Calculated properties

Within HSE06, Mo on Si's site in diamond cubic Si (Fd-3m) (charge 0, spin 1, about Td symmetry, nucleus: Mo with 4 Si at 2.44 to 2.45 Å, part of the defect and with the most spin) is found to have a Voronoi atomic spin population ρ of 1.849 electrons, a s contribution to the site's PAW-sphere spin magnetisation of 0.012 electrons, a p-orbital spin population in the atom's PAW sphere of -0.010 electrons and a d-orbital spin population in the atom's PAW sphere of 1.387 electrons.